DFT results

- HfPtSi (Pnma), Sn substituting for Si, 1 in 8: r2SCAN ΔE$_{sub}$ 1.81 eV
- C15 NbCo2 (Fd-3m), V substituting for Co, 1 in 16: MACE-MPA-0 (machine-learned potential) ΔE$_{sub}$ -0.21 eV
- tetragonal CaRuBN (P4/nmm, tetragonal), N-site C, 1 of 8 replaced: HSE06 ΔE$_{sub}$ 3.55 eV
- cubic CsRbSnI$_{6}$ (F$\bar{4}$3m, cubic), Sn-site Fe, 1 of 4 replaced: PBEsol (remark: doubtful) ΔE$_{sub}$ 1.67 eV